{"formula": "Sr4Al5Zn", "sg": "Amm2", "xc": "PBEsol", "remark": "doubtful: it relaxed to a cell whose proportions differ from the given one's by over 8%", "ΔEf [eV per atom]": -0.18}
{"formula": "GeSnS2Te2", "sg": "#164", "xc": "RPA@r2SCAN", "ΔEf [eV per atom]": -0.08}
{"formula": "BaHgPb", "sg": "P63/mmc", "xc": "HSE06", "remark": "doubtful: it includes the strain energy of another functional's geometry", "ΔEf [eV per atom]": -0.60}
{"formula": "Ta3SiC", "sg": "Cmcm", "xc": "HSE06", "ΔEf [eV per atom]": -0.75}
{"formula": "SrTl2P2", "sg": "P63/mmc", "xc": "LDA", "remark": "doubtful: it includes the strain energy of another functional's geometry", "ΔEf [eV per atom]": -0.38}
{"formula": "Zr3GeP", "sg": "#63", "xc": "optB86b-vdW", "remark": "doubtful: it includes the strain energy of another functional's geometry", "ΔEf [eV per atom]": -0.99}
{"formula": "C18H19Cl2FeN6O3S2", "sg": "Cc", "xc": "rVV10", "remark": "doubtful: the run may have ended in a false, metastable or unconverged electronic or spin state", "ΔEf [eV per atom]": -0.21}
{"formula": "MoW3O12", "sg": "#25", "xc": "PBEsol", "ΔEf [eV per atom]": -2.16}
{"formula": "HNiS2", "sg": "Pmn21", "xc": "RPA@r2SCAN", "ΔEf [eV per atom]": -0.31}
{"formula": "TiFr2H6", "sg": "#164", "xc": "r²SCAN", "ΔEf [eV per atom]": -0.11}
{"formula": "SnSr3H2", "sg": "#63", "xc": "PET-OMat-S (machine-learned potential)", "ΔEf [eV per atom]": -0.59}
{"formula": "PtNi5Si3", "sg": "#38", "xc": "r2SCAN+rVV10", "ΔEf [eV per atom]": -0.53}